Simulation summary

BiSi2O4 in C2; r2SCAN+rVV10 (remark: the magnetic order is undecided); magnetisation: 0.03 T; size of the spin polarisation at Fermi level: 34 %; lead of parallel spins over the best other order: 0.0 meV per magnetic atom